First-principles data

Formula  Space group  Case  Method  Result
Ta2Sr2O7  #63  -  DD-RSH-CAM with spin-orbit coupling  calculated excess of the smallest direct bandgap over the fundamental bandgap at the DD-RSH-CAM level 0.00 eV
YNi7O12  Im-3  (100) surface  DFT (r2SCAN)  surface energy per unit area 1.58 J/m²
Ti10Sr12GeSiO36  #10  -  DFT (r2SCAN)  density 5.24 g/cm³; signed distance to the hull of all other phases (positive above) 20 meV per atom; cohesive energy 6.33 eV per atom
Li3NaRb4O4  #8  -  r2SCAN+rVV10  formation energy -1.46 eV per atom
LiSrCaMg2AlN4  P2/m  -  an estimate of Ce³⁺'s light (r2SCAN+U ΔSCF and a learned potential's force constants, scaled to measurement)  estimated photon energy of 5d → 4f emission from trivalent cerium 1.41 eV
Ca2ZrO4  Pbca  (010) surface  DFT (r2SCAN)  surface energy per unit area 1.14 J/m²
CdI  #164  -  r2SCAN+rVV10  bulk modulus B 16 GPa
Cu2Pb2S2F3  #129  -  DFT (r2SCAN)  atomic volume 17.4 Å^3/atom
CuBi3O6  #10  -  r2SCAN+U  calculated band-gap energy 0.70 eV
BaSi7N10  #1  -  DFT (r2SCAN)  bulk modulus B 158 GPa
Al3CuPr(110) surface  #107  -  DFT (r2SCAN)  surface energy per unit area 1.47 J/m²
Zr15Ge6C10  #164  -  DFT (r2SCAN)  density 6.59 g/cm³; signed distance to the hull of all other phases (positive above) 24 meV per atom; cohesive energy 6.88 eV per atom; density of states at the Fermi level 0.25 per eV per atom